Calculated properties

## Ti₃GeO₈ (101) (C222, #21)
DFT (r2SCAN) results
ionization energy: 7.43 eV

## ZrTiC (F4̄3m, #216), neutral carbon-site vacancy (V(C))
DFT (r2SCAN) results
change of the net moment by a vacancy: 0.00 μB

## Li2Ba2AgAsTe2 (P-3m1), neutral Te vacancy, Te-rich
r²SCAN+rVV10 results
formation energy: 4.49 eV

## Bi2Pt2O7 (Fd-3m)
DFT (r2SCAN) results
bulk modulus: 199 GPa

## Na₂Ti₆O₁₃ (C2/m, #12)
hybrid DFT (HSE06) results
calculated band gap: 4.70 eV
expt.: band gap = 3.5 eV (powder)

## (NH4)3NaSn4F12 (P1)
HSEsol results
formation energy: -1.60 eV per atom

## Sr2ZrSnSi2O10 (P21/c)
hybrid DFT (HSE06) results
electronic permittivity: 3.17
lowest optical vibration at Γ: 39 cm⁻¹
highest vibration at Γ, with the longitudinal shift: 988 cm⁻¹

## LiNbO3-type ZnTiO₃ (112̄0) (R3c, #161)
r²SCAN+U results
adsorption energy of NH3 on a metal or metalloid ion: -1.28 eV

## Li₂Cd₂₉Sn₂Te₃₂ (P4̄m2, #115)
DFT (r2SCAN) results
magnetic moment: 0.00 μB per atom

## PbHg₆As₂S₂F₆ (P3m1, #156)
DFT (r2SCAN) results
magnetic moment: 0.00 μB per atom

## NbVB₂ (Cmcm, #63)
DFT (r2SCAN) results
density: 6.72 g/cm³
energy above competing phases: 22 meV/atom
cohesive energy: 6.73 eV/atom
states at Fermi level: 0.24 per eV per atom

## Cd₁₁Zn₄AlPTe₁₅ (Cm, #8)
HSEsol results
formation energy: -0.53 eV per atom

## Sn₃Ta₂NbSe₆ (P6₃, #173)
r²SCAN+rVV10 results
density: 7.72 g/cm³
energy above competing phases: 27 meV/atom
cohesive energy: 4.88 eV/atom
states at Fermi level: 0.39 per eV per atom

## Na₃AlTe₃ (Cmce, #64)
hybrid DFT (HSE06) results
calculated least direct gap: 3.21 eV
calculated band gap with spin-orbit coupling: 3.00 eV

## Li₁₂CH₁₆ (I4̄3m, #217)
DFT (r2SCAN) results
volume: 9.1 Å³ per atom

## Ti₂ReCoNiGa (P3m1, #156)
DFT (r2SCAN) results
magnetic moment: 0.19 μB per atom

## Ca₇Ta₁₆TeO₄₈ (I4/mmm, #139)
r²SCANh results
formation energy: -3.12 eV per atom

## LaAgTa₂O₇ (P4₁22, #91)
DFT (r2SCAN) results
magnetic moment: 0.00 μB per atom

## Na₁₄Li (P4₂/mnm, #136), isolated Cu solute atom
DFT (r2SCAN) results
heat of solution of Cu: 1.09 eV
heat of solution of Cu at saturation: 1.15 eV
change of volume by one atom of Cu: -38.9 Å³
excess of the heat at saturation over that from the element: 0.07 eV

## ZrNb2Cl6 (P-1)
r²SCAN+rVV10 results
density: 4.07 g/cm³
energy above competing phases: 35 meV/atom
cohesive energy: 4.70 eV/atom

## Hg₂ZnTe₃ (010) (Cc, #9)
HSE06, as a correction to r²SCAN+rVV10 results
remark: about 0.3 eV less on a face of like energy
ionisation energy by HSE06: 5.28 eV
electron affinity by HSE06 at the most stable face: 4.50 eV

## RhTi₃V₄S₁₄ (P3, #143)
DFT (r2SCAN) results
shear modulus: 42 GPa
Young's modulus: 103 GPa

## LuCuS₂ (P3m1, #156)
DFT-PBEsol results
magnetic moment: 0.00 μB per atom

## Co3Ni2Pt4 (C2/m)
DFT (r2SCAN) results
formation energy: -0.08 eV per atom